Computed values

PBEsol ΔSCF on r2SCAN+rVV10 geometries predicts that a C atom (bonded to 3 H and C; one of 12 alike) of intact adsorbed Hf(OtBu)4 on clean Mo(110) surface (at a coverage of 0.65/nm²) (remark: its lab check passed, but had no case like this) has a binding energy of the C 1s photoemission line (zero at the Fermi level, calibrated using one measured line) of 284.80 eV.
HSE06 ΔSCF on r2SCAN+rVV10 geometries predicts that a C atom (bonded to 3 H and C; 5.2 Å above the adsorbate-free surface's top heavy atom; one of 3 alike) of intact adsorbed Hf(NEtMe)4 on a-Al2O3 (7.2 OH/nm²) (at a coverage of 0.45/nm²) (remark: its lab check passed, but had no case like this; one small patch, and a learned potential made the glass; the surface is metastable, as it has a lower form; at best metastable, as a reacted form is lower) has a C 1s BE (vs. E_vac of the adsorbate-free surface, one-point calibration to experiment) of 290.13 eV.
r2SCAN ΔSCF on r2SCAN+rVV10 geometries gives a C atom (in C4H12NSi; bonded to 3 H and C; one of 3 alike) of the adsorbed product of the step SiH2(NHtBu)2 → SiH2(NHtBu)* + NHtBu* on bare TiN(100) surface (at a coverage of 0.86/nm²) (remark: its lab check passed, but had no case like this; the program warned about the relaxation's electronic state; the product may have lower forms; the hole is probably overscreened in this small cell) a binding energy of the C 1s photoemission line (zero at the Fermi level, calibrated using one measured line) of 286.34 eV.
r2SCAN ΔSCF on r2SCAN+rVV10 geometries gives a C atom (in C6H14O2Ti; bonded to H, O and 2 C; C-O 1.45 Å, C-C 1.52 Å) of the adsorbed product of the step O-H* + O-Ti(OiPr)3* → (O)2Ti(OiPr)2* + iPrOH (earlier: Ti(OiPr)4 binds at O-H and loses OiPr as iPrOH) on hydroxylated (-111) face of monoclinic-phase HfO2 bearing 2.3 terminal and 2.3 bridging OH groups per square nanometer (at a coverage of 0.76/nm²) (remark: its lab check passed, but had no case like this; the product may have lower forms) a C 1s BE (vs. E_vac of the adsorbate-free surface, one-point calibration to experiment) of 290.85 eV.
PBEsol ΔSCF on r2SCAN+rVV10 geometries predicts that a C atom (in a molecule with no bond to the surface; bonded to 3 H and N; one of 6 alike) of intact adsorbed ZrCp(NMe2)3 on SiO2(101) (α-cristobalite, single SiOH: 4.9 nm⁻²) (at a coverage of 0.61/nm²) (remark: its lab check passed, but had no case like this; at best metastable, as a reacted form is lower) has a C 1s BE (vs. E_vac of the adsorbate-free surface, one-point calibration to experiment) of 290.82 eV.
PBEsol ΔSCF on r2SCAN+rVV10 geometries gives a C atom (in C8H20N3W; bonded to 3 H and C; one of 6 alike) of the adsorbed product of the step N-W(NtBu)2(NMe2)* + NH3 → N-W(NtBu)2(NH2)* + HNMe2 (earlier: W(NtBu)2(NMe2)2 binds at N-H and loses NMe2 as HNMe2) on Si3N4(0001) (β phase, NH2: 6.0 nm⁻², NH: 6.0 nm⁻²) (at a coverage of 0.67/nm²) (remark: its lab check passed, but had no case like this; the product may have lower forms) a C 1s BE (vs. E_vac of the adsorbate-free surface, one-point calibration to experiment) of 288.95 eV.
PBEsol ΔSCF on r2SCAN+rVV10 geometries gives a C atom (in a molecule with no bond to the surface; bonded to 3 C and Ru; one of 2 alike) of intact adsorbed Ru(EtCp)2 on ruthenium (0001) bearing a complete H adlayer in the fcc positions (at a coverage of 0.99/nm²) (remark: its lab check passed, but had no case like this; the hole is probably overscreened in this small cell) a binding energy of the C 1s photoemission line (zero at the Fermi level, calibrated using one measured line) of 284.39 eV.
PBEsol ΔSCF on r2SCAN+rVV10 geometries predicts that a C atom (bonded to 2 H and 2 C; one of 2 alike) of intact adsorbed BuOH on anatase TiO2(001) hydroxylated to 4.7 terminal OH groups/nm² (at a coverage of 0.78/nm²) (remark: the real surface's full reconstruction is left out) has a C 1s BE (vs. E_vac of the adsorbate-free surface, one-point calibration to experiment) of 290.32 eV.
r2SCAN ΔSCF on r2SCAN+rVV10 geometries gives a C atom (bonded to 3 H and Si; one of 6 alike) of intact adsorbed SiMe3(NHSiMe3) on bare (010) surface of NiSi (space group Pnma, b < a and b < c) (at a coverage of 0.44/nm²) (remark: its lab check passed, but had no case like this; the thin slab distorts; the surface is metastable, as it has a lower form; at best metastable, as a reacted form is lower) a binding energy of the C 1s photoemission line (zero at the Fermi level, calibrated using one measured line) of 284.09 eV.